DFT results

ScPd$_2$In$_2$(0001) surface in P-3m1, #164, 16.4 Å film
functional: DFT-r2SCAN
mean nearest-neighbor separation: 2.726 Å
slab thickness between the outermost nuclei: 14.68 Å
shortest nearest-neighbor distance: 2.684 Å

La$_2$Pd$_6$B(0001) surface in R-3m, #166, 15.4 Å film
functional: DFT-r2SCAN
mean nearest-neighbor separation: 2.342 Å
slab thickness between the outermost nuclei: 13.35 Å
shortest nearest-neighbor distance: 2.131 Å

AgCu$_4$(110) surface in I4/mmm, #139, 7.5 Å film
functional: DFT-r2SCAN
mean nearest-neighbor separation: 2.482 Å
slab thickness between the outermost nuclei: 6.120 Å
shortest nearest-neighbor distance: 2.416 Å

LaOBr(100) surface in P4/nmm, #129, 12.3 Å film
functional: DFT-r2SCAN
mean nearest-neighbor separation: 2.629 Å
slab thickness between the outermost nuclei: 10.47 Å
shortest nearest-neighbor distance: 2.262 Å

ZrAgAl, (001)-cut slab, about 11 Å thick (on the ordered crystal's own axes), with Cu for the outermost Ag
functional: DFT-PBEsol
mean nearest-neighbor separation: 2.679 Å
thickness between the outermost atoms: 8.925 Å
distance from a substituted site to the nearest host atom in the film: 2.682 Å

Co$_4$PdAl$_5$(101) surface in P4/mmm, #123, 5.5 Å film
functional: DFT-r2SCAN
mean nearest-neighbor separation: 2.451 Å
slab thickness between the outermost nuclei: 5.330 Å
shortest nearest-neighbor distance: 2.395 Å

tetragonal BaTiRhP2 in I-4m2, (100) slab, 5.9-Å-thick slab
functional: DFT-PBEsol
mean nearest-neighbor separation: 2.524 Å
slab thickness between the outermost nuclei: 4.287 Å
shortest nearest-neighbor distance: 2.286 Å

Sc$_5$HfZn$_6$, (010)-cut slab, about 14 Å thick ({110} on the underlying cubic axes), with Y for the outermost Sc
functional: DFT-PBEsol
mean nearest-neighbor separation: 2.825 Å
thickness between the outermost atoms: 12.48 Å
distance from a substituted site to the nearest host atom in the film: 2.872 Å

Au$_2$Cu$_3$In(10-10) surface in P-62m, #189, 8.5 Å film
functional: DFT-r2SCAN
mean nearest-neighbor separation: 2.558 Å
slab thickness between the outermost nuclei: 7.122 Å
shortest nearest-neighbor distance: 2.514 Å

MnIrCoAl(110) surface in F-43m, #216, 4.1 Å film
functional: DFT-PBEsol
mean nearest-neighbor separation: 2.439 Å
slab thickness between the outermost nuclei: 2.370 Å
shortest nearest-neighbor distance: 2.405 Å

Ag7In3 in C2/m, (100) surface, 7.3 Å film
functional: DFT-r2SCAN
mean nearest-neighbor separation: 2.907 Å
slab thickness between the outermost nuclei: 6.121 Å
shortest nearest-neighbor distance: 2.836 Å

EuIrSn2 in Cmcm, (010) surface, 11.0 Å film
functional: DFT-PBEsol
mean nearest-neighbor separation: 2.805 Å
slab thickness between the outermost nuclei: 9.031 Å
shortest nearest-neighbor distance: 2.696 Å